Simulation summary

| crystal | symmetry | theory | V/N [Å^3/atom] |
|---|---|---|---|
| Bi2MnTiO6 | #6 | r2SCAN+U | 15 |
| ZnBe4Te5 | #82 | r2SCAN | 24 |
| Nb5B4N2 | #71 | r2SCAN | 11 |
| AgAu3Si4P4 | #186 | r2SCAN | 20 |